crystal & space group & case & method & remark & result \\
\hline
m-HfO₂ & - & N–Ti defect pair (Nᵢ–Ti_Hf) & DFT-HSE06 & Ti_Hf–N_i(+5) may not be converged; Ti_Hf–N_i can rearrange into a lower defect & metastable (+5/+4) level relative to the valence band maximum 0.41 eV; metastable (+5/+4) level's depth below the conduction band minimum 5.28 eV \\
Sr₂Ga₂S₅ & #61 & (001) facet, terminated by S over Sr & DFT-r2SCAN & - & lowest empty surface level below the bottom of the conduction band 0.20 eV; mean in-plane tensile surface stress 0.4 N/m \\